Computed values

Within WC, a two-dimensional (2D) nanosheet of monoclinic MoReS4 in #8 (1 layer) (remark: doubtful: it includes the strain energy of another functional's geometry) is found to have a heat of formation of -0.66 eV atom⁻¹.

Experimentally, InN (P63mc) has an electron affinity of 5.8 eV. Within HSEsol, the (110) surface of InN in F-43m (3.6 Å film) is found to have an E_vac − E_CBM of 4.18 eV.

trigonal LaNdO3 in #156 was studied in GGA-PBEsol, where its magnetic moment equals 0.60 μB/atom.

Within GGA-PBE, a neutral Fe-on-Co antisite (Fe(Co)) in rhombohedral CoFe in #166 (32-atom cell) is found to have an electronic density of states near the Fermi level (within about 0.4 eV) of 1.173 states/eV per atom, a near-E_F spin polarization of -44.76 %, a M_tot per cell of 68.03 μ_B and a largest local magnetic moment (spin contribution) of 2.636 μ_B.

Within PBE+D3(BJ), a neutral vanadium-on-W antisite in orthorhombic WVS4 in #38 (under -3% of biaxial strain in the (10-10) plane, 24-atom cell, from the pure elements) is found to have an E_form of -0.09 eV.

Within PBE+D3(BJ), a two-dimensional (2D) nanosheet of trigonal VAsBr in #156 (1 layer) (remark: doubtful) is found to have an electron work function of 4.36 eV.

triclinic Ga6AsP3Sb2 in #1 was studied in GGA-PBEsol, where its average distance from P to its 4 nearest neighbors equals 2.380 angstrom.

orthorhombic titanium monosilicide in #65 was studied in GGA-PBE, where its atomic volume equals 14.7 A^3/atom.